First-principles data

[r2SCAN+rVV10] PbxGe1−xTe (x = 0.371) (Fm-3m), random mixed crystal (remark: The cell didn't keep the structure that is given, since the atoms of one kind of site moved 0.16 Å together, so its values are those of a distorted form): ⟨Pb–Te⟩ bond length = 3.22 Å, ⟨Ge–Te⟩ bond length = 3.08 Å
[r2SCAN+rVV10] PbxV1−xO (x = 0.625) (P4/nmm), random mixed crystal (remark: The cell didn't keep the structure that is given, since its atoms moved up to 1.7 Å from their sites, so its values are those of a distorted form): ⟨Pb–O⟩ bond length = 2.44 Å, ⟨V–O⟩ bond length = 1.96 Å
[r2SCAN+rVV10] (SbxIn1−x)2S3 (x = 0.625) (Pnma), random mixed crystal (remark: The cell didn't keep the structure that is given, since its atoms moved up to 1.2 Å from their sites, so its values are those of a distorted form): ⟨Sb–S⟩ bond length = 2.78 Å, ⟨In–S⟩ bond length = 2.69 Å
[r2SCAN] Ti1.167V3.833Te4 (I4/m), random mixed crystal (remark: The cell didn't keep the structure that is given, since the atoms of one kind of site moved 0.19 Å together and it was strained by 4%, so its values are those of a distorted form): average interatomic distance between bonded Ti atoms = 2.95 Å, ⟨Ti–V⟩ bond length = 2.87 Å, ⟨Ti–Te⟩ bond length = 2.85 Å, average interatomic distance between bonded V atoms = 2.79 Å, ⟨V–Te⟩ bond length = 2.84 Å
[r2SCAN] Ga1.5Y0.5O3 (C2/m), random alloy (remark: The cell didn't keep the structure that is given, since its atoms lie 0.33 Å (rms) from their sites, so its values are those of a distorted form): ⟨Ga–O⟩ bond length = 1.97 Å, ⟨Y–O⟩ bond length = 2.23 Å
[r2SCAN+rVV10] CdxSn1−xSe (x = 0.875) (P63mc), random mixed crystal (remark: The cell didn't keep the structure that is given, since its atoms moved up to 0.9 Å from their sites, so its values are those of a distorted form): ⟨Cd–Se⟩ bond length = 2.65 Å, ⟨Sn–Se⟩ bond length = 2.84 Å
[r2SCAN] Al2.5Bi1.5C3 (R-3m), random mixed crystal (remark: The cell didn't keep the structure that is given, since its atoms moved up to 2.0 Å from their sites and it was strained by 6%, so its values are those of a distorted form): ⟨Al–C⟩ bond length = 2.23 Å, ⟨Bi–C⟩ bond length = 2.76 Å
[r2SCAN] (LaxBi1−x)2Sn2O7 (x = 0.1) (Fd-3m), random mixed crystal (remark: The cell didn't keep the structure that is given, since the atoms of one kind of site moved 0.35 Å together, so its values are those of a distorted form): ⟨La–O⟩ bond length = 2.56 Å, ⟨Bi–O⟩ bond length = 2.59 Å
[r2SCAN] InLaO3 (Ia-3), random mixed crystal (remark: The cell didn't keep the structure that is given, since its atoms moved up to 0.9 Å from their sites, so its values are those of a distorted form): ⟨In–O⟩ bond length = 2.24 Å, ⟨La–O⟩ bond length = 2.42 Å